Computed values

We ran SevenNet-l3i5 (machine-learned potential) on Hg2Cd2S3Se (P3m1) and found that its lowest optical phonon frequency at Γ (imaginary shown as negative) is 22.69 1/cm. When B2 RuAl (Pm-3m) is calculated with DFT (PBEsol), the electronic density of states near the Fermi level (within about 0.2 eV) is 0.779 states/eV per atom.